Calculated properties

| compound | system | theory | remark | result |
|---|---|---|---|---|
| amorphous SiO2 with 4.1 OH per nm² | reaction O-[C3H9Si]* + NiCp2 → O-Ni(C5H5)* + [C3H9Si]C5H5 (NiCp2 = bis(cyclopentadienyl)nickel) at a full inhibitor layer of (dimethylamino)trimethylsilane (bound by SiMe3(NMe2) + H* → SiC3H9* + C2H7N; 2.8 per nm²), less one molecule per cell,, 1.45 nm² cell | r2SCAN+rVV10 | an unconfirmed saddle; one patch of a glass that a learned potential made; the slab has a lower form | interatomic distance between the reacting silicon and carbon atoms at the transition state 2.06 Å; interatomic distance between the reacting nickel and oxygen atoms at the transition state 2.67 Å; interatomic distance between the reacting silicon and oxygen atoms at the transition state 2.01 Å; shortest reacting Ni–C distance at the TS (of 5) 2.11 Å; largest of 5 reacting Ni–C interatomic distances at the saddle point 2.58 Å |
| amorphous HfO2 surface with an OH density of 6.7 nm⁻² | tris(methylcyclopentadienyl)yttrium adsorbed on a full inhibitor layer of aniline (bound by aniline + OH* → C6H6N* + H2O; 4.2 per nm²), 1.19 nm² of surface per supercell | optB88-vdW//r2SCAN+rVV10 | not checked against measurements; one patch of a glass that a learned potential made | molecular adsorption energy (negative if bound) -1.11 eV |
| bare TiN(100) | Mo(CO)6 adsorbed on a full inhibitor layer of thiophene (bound by thiophene → C4H3S* + ½ H2; 3.9 per nm²), less one molecule per cell,, 1.78 nm² cell | r2SCAN+rVV10 | - | shortest oxygen–titanium distance, from the molecule to the surface 2.29 Å; height of the precursor Mo atom above the topmost heavy atom of the undisturbed layer -0.1 Å; Bader net charge of the adsorbate -0.14 e |
| bare tungsten(110) | dimethylbis(methylcyclopentadienyl)hafnium adsorbed on a full inhibitor layer of acetylacetone (enol) (bound by Hacac → C5H7O2* + ½ H2; 2.7 per nm²), less one molecule per cell,, 1.48 nm² of surface per supercell | r2SCAN+rVV10 | not checked against measurements | molecular adsorption energy (negative if bound) -1.54 eV |
| bare ruthenium(0001) | tetrakis(ethylmethylamido)hafnium adsorbed on a full inhibitor layer of pyridine (bound by pyridine → pyridine*; 2.5 per nm²), 1.57 nm² of surface per supercell | transition-state theory on r2SCAN+rVV10 | not checked against measurements; with estimated vibrations | activation energy of non-dissociative desorption at 250 °C (Arrhenius) 0.95 eV; log10 of the attempt frequency for molecular desorption in s⁻¹ at 250 °C 20.4; log10 of the rate coefficient for molecular desorption in s⁻¹ at 150 °C 9.1; log10 of the rate coefficient for molecular desorption in s⁻¹ at 250 °C 11.3; log10 of the rate coefficient for molecular desorption in s⁻¹ at 350 °C 12.8 |